Simulation summary

Compound  Space group  Case  Method  Remark  Result
Ge  -  Co at a substitutional site, q=-1, S=1, approx. C3v, expt. lattice  r2SCAN on HSE06 geometries  sensitive to the k-mesh  net spin on all the Co atoms 1.89 electrons; net spin on all the Ge atoms 0.11 electrons
diamond cubic Si  Fd-3m  interstitial Co, charge 0, spin 1/2, about D3d symmetry  HSE06  not HSE06's ground state  net spin on all the Co atoms 1.20 electrons; net spin on all the Si atoms -0.20 electrons